Compound & Space group & Case & Theory & Remark & a_iso(⁷³Ge) [MHz] & ⁷³Ge axial hyperfine parameter b (defined by A∥ = a + 2b) [MHz] \\
\hline
diamond-cubic Ge & No. 227 & boron on a lattice site complexed with sulfur on a lattice site, at the measured lattice, charge 0, spin 1/2, about Cs symmetry, nucleus: Ge with 4 Ge at 2.44 to 2.45 Å, 3.95 Å from the atom with the most spin & HSE06 hybrid DFT & the isotropic part lacks core polarization & -20.4 & -1.90 \\